First-principles data

Crystal; Symmetry; Functional; Rigidity modulus [GPa]; Young's modulus [GPa]
Hg₄Cd₆SnSe₁₂; P4̄2m; r²SCAN+rVV10; 14; 37